DFT results

formula & system & method & remark & result \\
\hline
hydrolytic splitting of the B(OH)$_{2}$-OSi(OH)$_{3}$ cluster (borosilicate glass model) at its B-O linkage by H$_{3}$O⁺ in acidic aqueous solution & 3 further explicit waters, etchant at 1 mol/L, associative path & PBE0-D3(BJ)/SMD//B3LYP-D4 & this method missed its lab check; probably too high, as the hydronium must stay beside the bond & ΔG of the reactant complex vs. separated reactants (25 °C) 25.9 kJ mol⁻¹; relative Gibbs energy of TS1 (B-O formation, 25 °C, separated reactants taken as zero) 55.5 kJ mol⁻¹; free energy of intermediate 1 (adduct) at 25 °C with respect to the separated reactants 48.9 kJ mol⁻¹; Gibbs free energy of the second intermediate (adduct) relative to the separated reactants at 25 °C 60.9 kJ mol⁻¹; ΔG(isolated reactants → TS3) at 25 °C with B-O bond breaking and H transfer in TS3 73.6 kJ mol⁻¹; relative Gibbs energy of the post-reaction complex (25 °C, separated reactants as zero) 29.6 kJ mol⁻¹ \\
oxygen vacancy (V_O) in low-density amorphous InGaZnO$_{4}$ (ρ = 5.24 g/cm³) & mean over samples & DD-PBE0 & a learned potential made the glass; not checked against measurements & (+2/0) charge transition level below the conduction band minimum, between the most stable site of each charge state 0.49 eV \\